| compound | space group | theory | result |
|---|---|---|---|
| Ir5LaSi2 | Immm | r2SCAN | unscreened plasma energy of free electrons 4.46 eV; least unscreened plasma energy over polarisations 4.12 eV; lowest plasmon 15.95 eV; plasmonic quality −ε1/ε2 at 633 nm 0.10; sunlight absorbed by an opaque piece 40 %; daylight through a 10 nm film 23 % |
| BrSeTa | C2/m | r2SCAN+rVV10 | unscreened plasma energy of free electrons 1.69 eV; least unscreened plasma energy over polarisations 0.95 eV; lowest plasmon 1.56 eV; width of clear window above plasmon 0.00 eV; sunlight absorbed by an opaque piece 71 %; daylight through a 10 nm film 66 % |
| CaGaZn | Pnma | r2SCAN | unscreened plasma energy of free electrons 4.07 eV; least unscreened plasma energy over polarisations 3.50 eV; lowest plasmon 12.86 eV; sunlight absorbed by an opaque piece 42 %; daylight through a 10 nm film 19 %; width of hyperbolic range 0.00 eV |
| Ca2PdRuSn4 | Amm2 | r2SCAN | unscreened plasma energy of free electrons 3.76 eV; least unscreened plasma energy over polarisations 3.28 eV; lowest plasmon 14.14 eV; sunlight absorbed by an opaque piece 46 %; daylight through a 10 nm film 27 %; width of hyperbolic range 0.00 eV |